Crystal  Space group  Method  Result
SrCaCuAl  R3m  r2SCAN+rVV10  resistivity–mean free path product along the worst axis 18.5 ×10⁻¹⁶ Ω m²; transport spin polarization Pt 20 %
Fr2NaAsBr6  Fm-3m  r2SCAN+rVV10  electron DOS effective mass 1.1 m₀; effective conduction band density of states (300 K) 2.9e+19 cm⁻³; energy difference between the first and second conduction bands 1.05 eV; hole eff. mass 2.2 m₀; valence-band density-of-states effective mass 7.1 m₀; effective density of states in the valence band at 300 K 4.7e+20 cm⁻³
SrTiSb2  R-3m  r2SCAN+rVV10  E_f -0.81 eV/atom
Ba3Al2Bi4  C2/c  HSE06 hybrid DFT  computed smallest valence-to-conduction band separation at the same k-point 0.79 eV; computed band gap with SOC 0.32 eV; computed direct band gap with SOC 0.32 eV